HSE06 run on alpha-Al2O3 (space group R-3c), Ge on Al's site next to a vacancy of Al, charge +1, spin 3/2, about C3 symmetry, nucleus: Al with 6 O at 1.79 to 2.04 Å, 1.94 Å from the atom with the most spin, mean of 3 alike (remark: a state with opposed spins is lower; the ground state is unsure; the isotropic part lacks core polarization) finished: isotropic component of the aluminum-27 hyperfine interaction = -5.54 MHz, ²⁷Al anisotropic hyperfine constant b (A∥ = a + 2b) = 0.47 MHz
r2SCAN on HSE06 geometries run on wurtzite aluminum nitride (space group #186), interstitial carbon atom, charge +1, spin 1/2, about Cs symmetry, nucleus: Al with 4 N at 1.86 to 1.90 Å, 4.46 Å from the atom with the most spin, mean of 2 alike (remark: the isotropic part lacks core polarization) finished: isotropic component of the aluminum-27 hyperfine interaction = 7.27 MHz, ²⁷Al anisotropic hyperfine constant b (A∥ = a + 2b) = 0.58 MHz